{"formula": "α-cristobalite SiO2(101) slab with single (Q3) silanols at a coverage of 4.9 nm⁻²", "case": "B atom (in C4H10BO2; bonded to 2 O, and to O of the surface) of the adsorbed product of the step O-H* + B(OEt)3 → O-B(OEt)2* + EtOH, coverage 0.61 per nm²", "xc": "r²SCAN+rVV10", "remark": "the product may have lower forms", "shortest B–O bond length [Å]": 1.35, "distance from B to its farthest bonded O neighbor [Å]": 1.37, "B–O(surf) bond length [Å]": 1.37, "height above the topmost non-hydrogen atom of the adsorbate-free surface [Å]": 0.9}